r2SCAN+U gives monoclinic BeCoO6Se2 (space group C2) a volume of 12.8 A^3/atom.